{"formula": "In2AsP", "sg": "I-42d, tetragonal", "case": "neutral phosphorus monovacancy, P-rich", "xc": "r2SCAN+rVV10", "unrelaxed formation energy [eV]": 2.91, "change of net moment [μB]": 0.9}
{"formula": "SrPd2Cu3(10-10) surface", "sg": "P6/mmm, hexagonal", "case": "terminated by half a plane of SrCu over Pd", "xc": "r2SCAN", "surface energy [J/m2]": 1.33}
{"formula": "SrMgN(010) surface", "sg": "Cmcm, orthorhombic", "case": "terminated by Sr over N", "xc": "r2SCAN+rVV10", "work function [eV]": 3.05}
{"formula": "ZrPdSb", "sg": "Pnma", "case": "(001) surface, ending in Pd over Sb", "xc": "r2SCAN", "outer atoms move out from slab middle (Pd) [Å]": -0.18}
{"formula": "WRh3", "sg": "P63/mmc", "case": "(10-11) surface, ending in WRh over 2 Rh", "xc": "r2SCAN", "outer atoms move out from slab middle (W) [Å]": -0.28, "outer atoms move out from slab middle (Rh) [Å]": -0.09}
{"formula": "WGe2", "sg": "I4/mmm", "case": "dilute As solute", "xc": "r2SCAN", "remark": "it replaces Ge; with a chemical potential of 0.0 eV for the replaced atom", "heat of solution from its element [eV]": 0.29}
{"formula": "NdZn2(101) surface", "sg": "Imma, orthorhombic", "case": "terminated by 2 Zn over Nd", "xc": "r2SCAN", "outer atoms move out from slab middle (Zn) [Å]": -0.09}
{"formula": "FeRuO4(11-1) surface", "sg": "P2_1/c, monoclinic", "case": "terminated by 0.75 O (out of O) over FeRuO2, from the bulk band edges", "xc": "r2SCAN", "ionization potential [eV]": 6.15}
{"formula": "Bi10Mo3O24", "sg": "C2, monoclinic", "case": "carbon incorporated on the oxygen sublattice, site 4c at 0.18 0.14 0.84, in the growth that favours it most", "xc": "r2SCAN with HSE06 band edges", "remark": "further charges may be stable", "formation energy with Fermi level at valence band top (charge +4) [eV]": -4.06, "formation energy with Fermi level at valence band top (charge +3) [eV]": -1.45, "formation energy with Fermi level at valence band top (charge +2) [eV]": 0.36, "formation energy with Fermi level at valence band top (charge +1) [eV]": 2.99, "formation energy with Fermi level at valence band top (charge 0) [eV]": 5.34, "formation energy with Fermi level at valence band top (charge -1) [eV]": 7.42}
{"formula": "BaPd2SnBi(100) surface", "sg": "P2_1/m, monoclinic", "case": "terminated by Pd over BaBi", "xc": "r2SCAN+rVV10", "work function [eV]": 3.74}
{"formula": "Bi2ZnZrO6", "sg": "R3, rhombohedral", "case": "zirconium monovacancy", "xc": "r2SCAN with HSE06 band edges", "remark": "further charges may be stable", "unpaired electrons (charge +1)": 1, "unpaired electrons (charge 0)": 2, "unpaired electrons (charge -4)": 0.00}
{"formula": "HgCd2Se2S", "sg": "Cmc2_1, orthorhombic", "case": "indium incorporated on the cadmium sublattice", "xc": "DD-RSH-CAM", "transition level above valence band (+1/0) [eV]": 1.59, "transition level below conduction band (+1/0) [eV]": 0.00}
{"formula": "4H-SiC", "sg": "P63mc", "case": "interstitial C next to interstitial F", "xc": "HSE06", "remark": "the host may rearrange around C_i–F_i(+1)", "binding energy (positive if they attract) (C_i(+2) + F_i(-1) → C_i–F_i(+1)) [eV]": 2.30}
{"formula": "Mn3AuN(111) surface", "sg": "Pm-3m, cubic", "case": "terminated by Mn3Au over N", "xc": "r2SCAN", "work function [eV]": 4.49}
{"formula": "Ba2TeSe2", "sg": "I4/mmm", "case": "As on Se's site", "xc": "r2SCAN+rVV10 with HSE06 band edges", "transition level above valence band (0/-1) [eV]": 0.83, "transition level below conduction band (0/-1) [eV]": 1.13}
{"formula": "sodium orthostannate(2-21) surface", "sg": "P-1, triclinic", "case": "terminated by NaO (out of Na4SnO4) over Na3SnO3 (out of Na4SnO4) and Na4SnO4, from the bulk band edges", "xc": "HSE06", "ionization potential [eV]": 5.77}
{"formula": "iron diarsenide", "sg": "Pnnm, orthorhombic", "case": "selenium incorporated on the arsenic sublattice, in the growth that favours it most", "xc": "r2SCAN with HSE06 band edges", "formation energy with Fermi level in mid gap [eV]": 0.25}
{"formula": "KPt2S3", "sg": "R-3m", "case": "Br on S's site", "xc": "r2SCAN with HSE06 band edges", "transition level above valence band (+1/0) [eV]": 1.20, "transition level below conduction band (+1/0) [eV]": 0.92, "transition level above valence band (0/-1) [eV]": 1.83, "transition level below conduction band (0/-1) [eV]": 0.29}
{"formula": "CrTi2S6", "sg": "C2/m", "case": "(10-1) surface, ending in S over S, Ti and S", "xc": "r2SCAN+rVV10", "tensile surface stress averaged over directions [N/m]": -0.3}
{"formula": "Ba2Ir3O10(100) surface", "sg": "C2/m, monoclinic", "case": "terminated by half a plane of O over O", "xc": "r2SCAN", "moment within spheres of topmost atoms (O) [μB]": 0.45, "moment within spheres of topmost atoms (Ir) [μB]": 0.73}
{"formula": "cubic Hf3N4", "sg": "I-43d", "case": "P on N's site, in equilibrium with the phases into which the crystal would decompose", "xc": "r2SCAN with HSE06 band edges", "formation energy with Fermi level at valence band top (charge +2) [eV]": 5.09, "formation energy with Fermi level at valence band top (charge +1) [eV]": 6.21, "formation energy with Fermi level at valence band top (charge 0) [eV]": 6.09}
{"formula": "Nb7Co6 μ phase(01-12) surface", "case": "terminated by NbCo2 over Nb", "xc": "r2SCAN", "tensile surface stress averaged over directions [N/m]": 1.7}
{"formula": "chromium(II) chloride(010) surface", "sg": "Pnnm, orthorhombic", "case": "terminated by Cl over Cr, from the bulk band edges", "xc": "HSE06", "ionization potential [eV]": 7.03}
{"formula": "baddeleyite-type tantalum oxynitride", "case": "nitrogen monovacancy", "xc": "r2SCAN with HSE06 band edges", "remark": "further charges may be stable", "transition level above valence band (+3/+1) [eV]": 1.75, "transition level below conduction band (+3/+1) [eV]": 1.37}